First-principles data

crystal  symmetry  system  theory  IP [eV]
HfO2(001) surface  Pbca, #61  5.1 Å slab  PBEsol  7.03
In4NPAs2(010) surface  Cm, #8  6.2 Å slab  PBE  5.03